formula  space group  system  theory  remark  result
In2Ga2S3Se  Pm  -  PBE+D3(BJ)  -  m<sub>e</sub>* 0.48 m0
cubic ordered Ba0.5Ca0.5HfO3  Fm-3m, #225  -  rSCAN  doubtful: it includes the strain energy of another functional's geometry  formation enthalpy -3.67 eV per atom
MoReS<sub>4</sub>  -  nanosheet  DFT (LDA)  -  work function φ 4.63 eV
PdPtTi<sub>2</sub>Si<sub>2</sub>  #31  -1.2% uniaxial strain parallel to [001]  DFT-PBE  -  volume 14.9 A^3/atom